DFT results

HSE06 run on ScWN3 in R-3, #148 finished: calculated minimum direct band gap = 2.91 eV
BEEF-vdW run on LiScO2 in I41/amd, #141 finished: calculated minimum direct band gap = 4.03 eV